Relaxed structures from a DFT study of an As vacancy near the interface of Al2O3 on Ga-terminated GaAs(001)

They can include metastable forms and reference structures, such as a clean host or a free molecule. Learned potentials proposed many of the starting structures, and made any amorphous part.

A periodic cell (Al56As47Ga56H2O95, charge +3), relaxed in r2SCAN:
256
Lattice="11.3358 0 0 0 11.3358 0 -0.0466 0.1965 31.2178" pbc="T T T"
Ga 8.658 8.701 0.139
Ga 8.153 2.746 0.232
Ga 2.572 8.818 0.21
O 1.7 4.077 0.283
Ga 5.782 5.508 0.29
Ga 0.132 11.252 0.287
Ga 5.266 0.469 0.473
Ga 2.859 2.896 0.972
As 9.813 4.292 1.361
As 1.254 7.15 1.458
As 7.058 7.265 1.466
As 4.095 10.053 1.691
As 9.894 10.059 1.721
As 1.331 1.325 1.907
As 6.961 1.467 1.862
As 4.364 4.447 1.932
Ga 11.226 2.978 2.941
Ga 8.459 5.745 2.863
Ga 2.681 5.834 2.993
Ga 11.285 8.529 3.009
Ga 5.597 8.593 2.952
Ga 8.457 0.056 3.15
Ga 5.695 2.97 3.29
Ga 2.785 11.345 3.269
As 1.327 4.346 4.432
As 9.847 7.117 4.423
As 4.157 7.219 4.436
As 9.852 1.568 4.48
As 7.134 4.437 4.534
As 6.997 9.956 4.475
As 4.203 1.51 4.594
As 1.313 9.92 4.556
Ga 5.57 5.778 5.835
Ga 8.426 8.541 5.824
Ga 5.643 0.06 5.902
Ga 11.276 0.118 5.858
Ga 2.734 2.944 5.9
Ga 8.493 2.977 5.916
Ga 11.268 5.747 5.865
Ga 2.76 8.555 5.922
As 1.342 1.498 7.338
As 7.011 1.539 7.321
As 4.189 4.357 7.302
As 1.345 7.148 7.338
As 7.044 7.144 7.322
As 4.171 10.041 7.338
As 9.868 9.951 7.279
As 9.885 4.354 7.363
Ga 8.742 0.354 8.464
Ga 5.313 8.299 8.495
Ga 5.606 2.97 8.747
Ga 2.762 5.732 8.726
Ga 2.733 0.075 8.775
Ga 11.282 2.922 8.75
Ga 8.425 5.711 8.77
Ga 11.314 8.607 8.755
As 4.175 1.526 10.135
As 1.366 4.327 10.142
As 9.863 7.168 10.133
As 9.875 1.492 10.241
As 7.017 4.329 10.208
As 4.143 7.153 10.238
As 1.36 9.999 10.222
Ga 2.737 2.932 11.584
Ga 8.405 2.894 11.627
Ga -0.017 5.751 11.557
Ga 5.614 5.754 11.614
Ga -0.01 0.089 11.657
Ga 2.734 8.584 11.682
Ga 5.351 0.369 11.884
Ga 8.729 8.311 11.915
As 9.909 4.31 12.92
As 4.148 4.343 12.954
As 1.383 1.539 13.057
As 7.047 1.481 13.138
As 1.327 7.117 13.064
As 6.936 7.248 13.064
As 4.242 9.976 13.066
As 9.916 10.013 13.102
Ga 8.509 5.748 14.261
Ga 5.478 2.976 14.445
Ga 2.878 0.178 14.47
Ga 11.286 2.991 14.464
Ga 2.789 5.695 14.471
Ga 0.006 8.574 14.562
Ga 8.427 11.291 14.576
Ga 5.547 8.617 14.7
As 7 4.459 15.582
As 9.881 1.496 15.806
As 9.835 7.04 15.833
As 1.604 9.97 15.804
As 3.981 7.192 15.92
As 4.125 1.651 15.996
As 1.366 4.317 15.968
As 7.087 9.95 16.145
Ga 8.242 2.912 16.9
Ga 0.231 0.196 16.993
Ga 5.605 5.822 17.063
Ga 5.821 0.423 17.261
Ga 0.176 5.986 17.346
Ga 8.21 7.984 17.389
Ga 2.369 2.724 17.647
Ga 2.619 8.612 17.783
O 7.012 1.798 17.864
O 0.886 7.703 17.898
H 5.027 4.708 17.985
O 6.65 7.152 17.951
O 1.294 1.234 18.191
O 8.718 3.731 18.439
O 11.171 10.405 18.421
O 4.315 8.418 18.62
O 4.771 11.282 18.698
Al 11.084 8.706 18.837
O 11.261 5.094 18.924
O 9.419 7.988 18.871
O 2.844 3.897 18.995
O 2.33 9.984 19.23
Al 7.536 2.432 19.509
Al 5.803 7.623 19.563
Al 1.112 11.289 19.59
Al 10.033 3.882 19.682
Al 4.064 9.768 19.803
Al 5.194 0.818 20.142
O 6.385 3.783 20.064
Al 4.382 4.058 20.112
Al 1.381 4.77 20.153
O 4.889 6.047 20.19
O 6.912 0.778 20.302
O 9.139 2.308 20.281
O 0.349 3.177 20.337
O 1.872 6.625 20.282
O 7.322 6.907 20.402
O 6.078 9.335 20.373
Al 8.864 7.679 20.61
O -0.027 8.611 20.6
O 4.34 2.256 20.726
Al 7.237 5.192 20.81
O 10.89 11.281 20.765
O 9.047 4.918 20.856
O 1.852 0.89 21.003
Al 3.457 6.699 21.049
O 3.88 8.441 21.145
O 8.726 9.364 21.109
Al 7.324 10.506 21.191
O 4.274 11.029 21.193
Al 9.734 1.135 21.348
O 3.053 4.665 21.275
Al 0.564 7.085 21.426
Al 10.385 9.813 21.609
Al 0.894 2.219 21.67
O 0.305 5.297 21.654
Al 3.369 1.203 21.857
O 9.883 7.133 22.056
O 8.563 0.243 22.211
Al 5.01 9.276 22.288
Al 9.988 5.258 22.406
O 6.749 5.2 22.518
O 10.762 1.855 22.611
O 2.173 2.73 22.816
O 6.462 10.33 22.824
O 3.539 6.561 22.913
Al 2.968 4.482 23.038
O 1.045 7.684 23.031
O 6.039 7.869 23.029
O 6.669 2.1 23.251
O 9.016 3.851 23.307
Al 5.385 6.183 23.33
O 10.745 9.692 23.335
O 3.983 0.838 23.478
Al 7.225 3.786 23.502
O 4.619 4.374 23.61
O 3.711 9.398 23.612
Al 7.656 0.341 23.75
Al 10.644 7.615 23.846
Al 2.636 7.913 23.818
Al 9.838 2.455 24.005
O 10.635 5.818 24.033
Al 7.148 8.839 24.093
O 1.486 0.686 24.286
Al 5.337 1.612 24.278
Al 0.374 10.667 24.485
Al 3.071 10.889 24.479
Al 1.537 2.563 24.624
O 2.021 4.434 24.563
O 8.244 10.181 24.554
O 8.77 7.801 24.683
O 8.755 1.391 24.837
O 11.156 3.077 24.964
O 1.754 9.684 25.035
O 6.804 4.204 25.147
O 5.286 6.279 25.083
O 6.421 0.489 25.212
Al 4.992 4.449 25.404
Al 10.87 4.796 25.406
O 4.676 2.644 25.516
O 2.317 7.175 25.485
Al 9.472 9.385 25.51
O 11.009 8.166 25.587
O 6.111 8.946 25.618
O 10.596 10.781 25.832
Al 2.24 5.453 26.022
O 3.984 11.385 25.957
O 9.388 5.121 26.338
Al 5.846 7.328 26.346
Al 1.325 8.455 26.25
Al 7.785 1.157 26.417
O 2.031 2.302 26.385
Al 5.646 10.511 26.369
Al 8.961 7.088 26.504
Al 3.707 1.728 26.609
Al 7.596 4.566 26.691
O 3.746 4.853 26.661
O 0.624 5.225 26.75
O 7.335 6.495 26.815
O 7.929 2.787 27.043
O 8.863 8.904 27.1
O 4.601 7.216 27.588
Al 10.537 11.091 27.558
O 6.666 11.498 27.62
O 9.066 0.68 27.814
Al 0.868 2.297 27.781
O 6.062 4.52 27.805
O 2.091 9.005 27.773
O 4.841 9.822 27.856
O 0.703 0.552 28.029
O 10.683 3.158 27.997
O 9.947 6.909 28.001
Al 10.413 5.166 28.096
O 4.357 1.682 28.224
Al 4.521 5.52 28.263
Al 9.021 2.659 28.43
Al 3.754 8.528 28.398
O 11.007 9.698 28.512
Al 9.66 8.542 28.749
O 8.659 4.507 28.786
Al 4.853 11.315 28.755
Al 1.43 10.354 28.902
O 1.854 2.821 29.147
O 3.106 5.314 29.205
Al 7.699 11.455 29.206
Al 6.978 4.876 29.28
O 3.037 11.279 29.299
Al 3.144 1.708 29.531
O 0.127 5.351 29.58
O 5.733 6.076 29.717
O 8.424 9.841 29.714
Al 1.727 4.556 29.815
O 8.293 1.846 29.884
O 3.534 8.444 30.085
O 6.016 11.448 30.09
H 10.765 0.976 30.401
O 9.785 7.725 30.474
O 1.174 10.14 30.699
O 6.891 4.227 30.921
O 3.935 1.963 31.069
Ga 10.857 6.262 31.107

A periodic cell (Al56As47Ga56H2O95, charge +1), relaxed in r2SCAN:
256
Lattice="11.3358 0 0 0 11.3358 0 -0.0466 0.1965 31.2178" pbc="T T T"
Ga 8.664 8.698 0.16
Ga 2.57 8.817 0.229
Ga 8.158 2.742 0.257
O 1.713 4.074 0.271
Ga 5.79 5.503 0.316
Ga 0.135 11.253 0.313
Ga 5.264 0.466 0.492
Ga 2.859 2.897 0.988
As 9.813 4.289 1.388
As 1.256 7.149 1.48
As 7.061 7.26 1.49
As 4.093 10.049 1.712
As 9.897 10.058 1.742
As 1.335 1.327 1.928
As 6.961 1.462 1.88
As 4.366 4.442 1.955
Ga 8.458 5.739 2.913
Ga 11.223 2.969 2.989
Ga 2.686 5.834 3.034
Ga 5.597 8.59 2.995
Ga 11.288 8.529 3.051
Ga 8.457 0.052 3.19
Ga 5.695 2.965 3.328
Ga 2.783 11.342 3.305
As 9.851 1.565 4.52
As 1.326 4.345 4.462
As 9.847 7.119 4.456
As 4.154 7.215 4.474
As 6.997 9.954 4.508
As 4.204 1.503 4.624
As 7.132 4.428 4.578
As 1.313 9.919 4.597
Ga 11.272 0.115 5.925
Ga 2.735 2.941 5.947
Ga 11.267 5.744 5.914
Ga 5.568 5.775 5.898
Ga 8.427 8.543 5.883
Ga 5.642 0.058 5.958
Ga 8.491 2.966 5.984
Ga 2.76 8.552 5.982
As 4.19 4.341 7.349
As 9.858 9.959 7.325
As 1.355 1.495 7.383
As 7.014 1.525 7.369
As 9.881 4.364 7.408
As 1.331 7.149 7.384
As 7.038 7.147 7.36
As 4.173 10.034 7.377
Ga 8.663 0.277 8.604
Ga 5.377 8.363 8.605
Ga 2.781 0.102 8.844
Ga 5.577 2.916 8.818
Ga 11.287 2.928 8.79
Ga 2.757 5.728 8.766
Ga 8.448 5.757 8.839
Ga 11.262 8.579 8.823
As 4.334 1.365 10.245
As 1.367 4.327 10.187
As 7.013 4.328 10.225
As 9.708 7.318 10.235
As 1.358 9.999 10.237
As 9.882 1.503 10.262
As 4.142 7.152 10.258
Ga 11.245 5.822 11.549
Ga 8.128 8.916 11.529
Ga 5.962 11.1 11.515
Ga 2.809 2.857 11.573
Ga 8.379 2.866 11.666
Ga 5.632 5.78 11.653
Ga 2.769 8.616 11.717
Ga 11.291 11.399 11.693
As 4.146 4.336 12.947
As 9.897 4.322 12.91
As 1.388 1.531 13.045
As 1.32 7.128 13.047
As 6.973 7.306 13.028
As 4.312 10.028 13.022
As 9.818 9.973 13.03
As 6.997 1.397 13.082
Ga 8.497 5.794 14.213
Ga 2.913 0.167 14.416
Ga 5.489 2.921 14.38
Ga 11.282 2.99 14.437
Ga 2.771 5.692 14.45
Ga 11.282 8.588 14.484
Ga 8.459 11.335 14.526
Ga 5.52 8.586 14.623
As 6.998 4.444 15.525
As 1.592 9.964 15.741
As 9.891 1.508 15.812
As 9.828 7.05 15.816
As 3.988 7.167 15.916
As 4.131 1.641 15.978
As 1.357 4.314 15.952
As 7.086 9.952 16.086
Ga 8.228 2.918 16.877
Ga 0.249 0.195 16.959
Ga 5.627 5.794 17.035
Ga 5.827 0.399 17.225
Ga 0.162 5.984 17.318
Ga 8.2 8.023 17.345
Ga 2.386 2.723 17.603
Ga 2.641 8.583 17.696
O 7 1.796 17.863
O 6.666 7.139 17.938
O 0.895 7.688 17.89
H 5.067 4.707 18.018
O 1.308 1.236 18.177
O 8.698 3.723 18.441
O 11.179 10.411 18.406
O 4.322 8.399 18.627
O 4.786 11.246 18.683
Al 11.097 8.708 18.806
O 11.254 5.092 18.915
O 9.422 8.009 18.854
O 2.835 3.892 18.985
O 2.327 9.979 19.202
Al 7.542 2.438 19.487
Al 5.817 7.615 19.529
Al 1.123 11.29 19.551
Al 10.028 3.881 19.665
Al 4.037 9.755 19.779
Al 5.206 0.8 20.108
O 6.389 3.779 20.075
Al 4.387 4.053 20.078
Al 1.384 4.758 20.121
O 4.91 6.055 20.198
O 6.92 0.764 20.302
O 9.139 2.307 20.281
O 0.345 3.173 20.333
O 1.878 6.609 20.271
O 7.338 6.909 20.394
O 6.074 9.313 20.413
Al 8.877 7.69 20.579
O -0.021 8.604 20.581
O 4.348 2.239 20.694
Al 7.239 5.197 20.802
O 10.896 11.283 20.758
O 9.05 4.912 20.855
O 1.857 0.883 20.994
Al 3.464 6.7 21.029
O 8.735 9.369 21.109
O 3.84 8.448 21.15
Al 7.33 10.505 21.191
O 4.283 11.02 21.179
Al 9.737 1.132 21.339
O 3.073 4.658 21.262
Al 0.573 7.079 21.405
O 0.314 5.294 21.65
Al 10.402 9.808 21.588
Al 0.899 2.213 21.657
Al 3.385 1.19 21.825
O 9.889 7.136 22.045
O 8.566 0.25 22.217
Al 5.016 9.281 22.247
Al 9.995 5.261 22.391
O 6.757 5.208 22.518
O 10.767 1.851 22.608
O 2.167 2.738 22.81
O 6.469 10.332 22.832
O 3.543 6.554 22.903
Al 2.973 4.483 23.021
O 1.05 7.685 23.016
O 6.035 7.874 23.025
O 6.673 2.107 23.256
O 9.02 3.854 23.31
Al 5.388 6.187 23.316
O 10.75 9.694 23.323
O 3.985 0.847 23.462
Al 7.229 3.794 23.5
O 4.624 4.371 23.606
O 3.72 9.405 23.602
Al 7.658 0.348 23.749
Al 10.648 7.62 23.827
Al 2.647 7.916 23.791
Al 9.842 2.455 23.996
O 10.635 5.823 24.027
Al 7.138 8.857 24.081
O 1.487 0.691 24.28
Al 5.335 1.619 24.272
Al 0.375 10.672 24.474
Al 3.075 10.893 24.462
Al 1.539 2.57 24.61
O 2.029 4.439 24.555
O 8.243 10.19 24.562
O 8.769 7.808 24.681
O 8.759 1.395 24.838
O 11.158 3.082 24.958
O 1.756 9.692 25.023
O 6.807 4.207 25.149
O 5.289 6.283 25.073
O 6.419 0.497 25.212
Al 4.993 4.453 25.394
Al 10.867 4.801 25.4
O 4.675 2.647 25.514
O 2.324 7.181 25.469
Al 9.474 9.384 25.504
O 11.014 8.168 25.574
O 6.109 8.953 25.617
O 10.602 10.779 25.828
O 3.982 11.39 25.946
Al 2.243 5.459 26.011
Al 1.331 8.461 26.232
O 9.387 5.125 26.335
Al 5.846 7.331 26.337
Al 7.788 1.156 26.416
O 2.028 2.305 26.377
Al 5.644 10.519 26.368
Al 8.959 7.093 26.5
Al 3.703 1.729 26.605
Al 7.595 4.568 26.699
O 3.751 4.862 26.652
O 0.625 5.231 26.74
O 7.334 6.5 26.811
O 7.926 2.785 27.045
O 8.869 8.908 27.099
O 4.607 7.225 27.587
Al 10.537 11.087 27.555
O 6.67 11.496 27.619
O 9.069 0.681 27.81
Al 0.866 2.297 27.775
O 6.059 4.524 27.808
O 2.087 9.009 27.76
O 4.833 9.83 27.853
O 0.701 0.552 28.025
O 10.679 3.16 27.994
O 9.944 6.912 27.999
Al 10.408 5.17 28.099
O 4.352 1.681 28.222
Al 4.518 5.527 28.263
Al 9.018 2.657 28.434
Al 3.747 8.533 28.394
O 11.006 9.698 28.515
O 8.648 4.51 28.775
Al 9.656 8.543 28.759
Al 4.844 11.316 28.764
Al 1.426 10.352 28.912
O 1.856 2.827 29.134
O 3.077 5.339 29.169
Al 7.696 11.454 29.215
Al 6.968 4.868 29.291
O 3.03 11.284 29.296
Al 3.14 1.712 29.536
O 0.115 5.349 29.584
O 5.713 6.057 29.731
O 8.423 9.839 29.719
Al 1.722 4.562 29.808
O 8.29 1.846 29.886
O 3.516 8.462 30.077
O 6.011 11.449 30.093
H 10.775 0.969 30.411
O 9.784 7.722 30.476
O 1.173 10.141 30.705
O 6.897 4.221 30.927
O 3.935 1.963 31.069
Ga 10.858 6.257 31.132

A periodic cell (Al56As47Ga56H2O95, charge -4, net moment 1 μB), relaxed in r2SCAN:
256
Lattice="11.3358 0 0 0 11.3358 0 -0.0466 0.1965 31.2178" pbc="T T T"
Ga 8.645 8.719 0.144
O 1.791 4.06 0.227
Ga 8.201 2.726 0.31
Ga 2.56 8.774 0.274
Ga 5.826 5.461 0.387
Ga 0.145 11.22 0.367
Ga 5.265 0.447 0.525
Ga 2.875 2.886 1.03
As 9.89 4.219 1.402
As 1.286 7.07 1.495
As 7.108 7.229 1.506
As 4.133 10 1.711
As 9.909 10.003 1.764
As 6.996 1.391 1.884
As 1.385 1.275 1.953
As 4.405 4.386 2.014
Ga 8.52 5.661 2.932
Ga 5.633 8.537 3.047
Ga 11.214 2.85 3.061
Ga 2.746 5.821 3.107
Ga 0.005 8.464 3.074
Ga 2.841 11.283 3.329
Ga 8.479 11.318 3.254
Ga 5.74 2.883 3.372
As 1.365 4.271 4.467
As 9.885 7.06 4.468
As 4.226 7.159 4.539
As 9.882 1.455 4.597
As 7.191 4.342 4.585
As 1.38 9.85 4.598
As 7.024 9.892 4.572
As 4.247 1.433 4.666
Ga 5.662 5.704 5.942
Ga 11.309 5.669 5.939
Ga 2.768 2.882 5.99
Ga 8.498 2.859 6.049
Ga 2.828 8.513 6.038
Ga 8.476 8.464 5.972
Ga 11.32 11.326 5.972
Ga 5.662 11.338 6.076
As 9.937 9.899 7.347
As 1.388 1.418 7.403
As 4.24 4.278 7.368
As 9.922 4.273 7.41
As 7.059 7.05 7.388
As 1.388 7.077 7.382
As 7.106 1.417 7.46
As 4.243 9.903 7.461
Ga 11.307 2.846 8.83
Ga 5.637 2.853 8.836
Ga 2.806 5.679 8.8
Ga 11.261 8.441 8.843
Ga 8.55 5.727 8.855
Ga 5.702 8.463 8.887
Ga 2.811 11.34 8.857
Ga 8.553 11.256 8.866
As 9.9 1.442 10.24
As 1.367 4.297 10.186
As 7.029 4.319 10.238
As 4.165 7.106 10.226
Ga 7.007 9.991 10.182
As 4.244 1.413 10.268
As 9.695 7.301 10.304
As 1.335 9.951 10.251
Ga 11.221 5.812 11.472
Ga 8.403 2.829 11.632
Ga 2.756 2.862 11.584
Ga 5.661 5.823 11.696
Ga 2.781 8.56 11.678
Ga 5.728 11.308 11.712
Ga 11.222 11.33 11.745
As 7.09 7.464 12.841
As 4.148 4.318 12.945
As 9.865 4.338 12.912
As 9.682 9.819 12.902
As 1.284 7.12 13.041
As 1.349 1.508 13.065
As 4.215 10.015 13.113
As 6.993 1.465 13.179
Ga 8.408 5.871 14.118
Ga 5.487 2.965 14.424
Ga 11.231 2.981 14.409
Ga 2.717 5.653 14.383
Ga 11.222 8.663 14.401
Ga 8.499 11.265 14.443
Ga 2.846 0.154 14.459
Ga 5.607 8.525 14.503
As 7.014 4.475 15.557
As 9.858 1.481 15.805
As 4.055 7.074 15.815
As 9.802 7.063 15.778
As 1.547 9.948 15.789
As 1.312 4.307 15.945
As 4.096 1.655 16.005
As 7.077 9.954 16.065
Ga 8.2 2.887 16.863
Ga 0.205 0.192 16.974
Ga 5.659 5.781 17.059
Ga 5.783 0.37 17.189
Ga 0.101 5.986 17.268
Ga 8.209 8.055 17.31
Ga 2.721 8.368 17.428
Ga 2.351 2.732 17.574
O 6.942 1.794 17.895
O 0.933 7.646 17.889
O 6.655 7.18 17.954
H 5.048 4.742 18.111
O 1.24 1.278 18.208
O 11.1 10.446 18.444
O 8.66 3.701 18.455
O 4.242 8.397 18.639
O 4.742 11.177 18.668
O 9.474 8.022 18.839
Al 11.174 8.729 18.78
O 11.214 5.103 18.909
O 2.776 3.899 19.015
O 2.183 10.05 19.364
Al 7.519 2.459 19.481
Al 5.824 7.668 19.52
Al 1.057 11.363 19.571
Al 9.989 3.9 19.661
Al 3.852 9.747 19.748
Al 4.383 4.027 20.04
Al 5.204 0.741 20.055
O 6.371 3.797 20.108
Al 1.35 4.767 20.064
O 4.977 6.122 20.235
O 6.908 0.745 20.308
O 9.099 2.333 20.321
O 1.894 6.585 20.276
O 0.3 3.196 20.351
O 7.372 6.953 20.39
Al 8.916 7.722 20.537
O 6.092 9.303 20.466
O 4.353 2.203 20.632
O -0.017 8.599 20.579
Al 7.198 5.252 20.796
O 10.886 11.324 20.79
O 9.024 4.936 20.86
O 1.833 0.955 21.035
Al 3.487 6.693 21.02
O 8.755 9.397 21.103
O 3.797 8.456 21.159
Al 7.339 10.512 21.193
O 4.272 11.002 21.176
O 3.163 4.678 21.277
Al 9.725 1.163 21.361
Al 0.595 7.09 21.392
O 0.311 5.314 21.646
Al 10.425 9.819 21.561
Al 0.89 2.28 21.688
Al 3.402 1.173 21.775
O 9.888 7.163 22.044
O 8.552 0.278 22.226
Al 5.013 9.315 22.185
Al 9.985 5.297 22.373
O 6.752 5.256 22.529
O 10.755 1.885 22.628
O 2.132 2.832 22.839
O 6.465 10.359 22.837
O 3.541 6.571 22.916
Al 2.989 4.532 23.033
O 1.058 7.711 23.005
O 6.015 7.91 23.031
O 6.665 2.162 23.256
O 9.015 3.897 23.317
Al 5.385 6.224 23.325
O 10.755 9.724 23.302
O 3.977 0.906 23.437
Al 7.225 3.845 23.508
O 4.633 4.398 23.642
O 3.718 9.449 23.583
Al 7.642 0.383 23.743
Al 10.645 7.652 23.799
Al 2.655 7.954 23.773
Al 9.833 2.5 24.004
O 10.639 5.859 24.011
Al 7.109 8.91 24.07
O 1.487 0.734 24.268
Al 5.324 1.672 24.266
Al 0.376 10.712 24.449
Al 3.074 10.936 24.439
Al 1.539 2.63 24.609
O 2.032 4.505 24.57
O 8.233 10.227 24.561
O 8.767 7.843 24.657
O 8.753 1.427 24.824
O 11.156 3.126 24.956
O 1.755 9.735 25.006
O 5.294 6.327 25.081
O 6.404 0.536 25.188
O 6.823 4.259 25.162
Al 5.016 4.491 25.427
Al 10.877 4.847 25.386
O 4.685 2.679 25.537
O 2.332 7.232 25.465
O 11.015 8.209 25.543
Al 9.474 9.415 25.482
O 6.099 8.998 25.62
O 10.602 10.812 25.799
O 3.975 11.431 25.922
Al 2.25 5.511 26.031
Al 1.323 8.505 26.218
O 9.389 5.161 26.301
Al 5.857 7.373 26.342
Al 7.798 1.174 26.406
O 2.027 2.342 26.364
Al 5.642 10.572 26.378
Al 8.961 7.124 26.473
Al 3.696 1.756 26.61
Al 7.613 4.601 26.733
O 3.758 4.904 26.651
O 0.623 5.278 26.724
O 7.34 6.541 26.808
O 7.906 2.806 27.021
O 8.856 8.939 27.065
Al 10.546 11.133 27.529
O 6.711 0.173 27.578
O 4.631 7.266 27.599
O 2.076 9.038 27.745
O 9.1 0.744 27.754
Al 0.858 2.331 27.766
O 6.038 4.557 27.79
O 4.8 9.877 27.839
O 9.964 6.954 27.946
O 0.706 0.586 28.004
O 10.664 3.186 27.958
Al 10.406 5.21 28.081
O 4.325 1.676 28.228
Al 4.501 5.571 28.284
Al 9.008 2.664 28.408
Al 3.729 8.557 28.386
O 10.997 9.73 28.468
O 8.599 4.545 28.689
Al 9.629 8.592 28.733
Al 4.754 11.31 28.82
Al 1.397 10.355 28.94
O 1.867 2.877 29.094
O 2.976 5.463 29.062
Al 7.657 11.493 29.22
Al 6.933 4.842 29.307
O 2.971 11.319 29.311
Al 3.112 1.748 29.562
O 0.088 5.341 29.553
O 8.404 9.907 29.68
O 8.269 1.86 29.847
Al 1.704 4.614 29.792
O 5.644 5.985 29.768
O 3.507 8.533 30.058
O 5.981 11.46 30.069
H 10.811 0.927 30.427
O 9.721 7.787 30.379
O 1.155 10.093 30.707
O 6.93 4.193 30.927
O 3.954 1.968 31.06
Ga 10.775 6.294 31.118
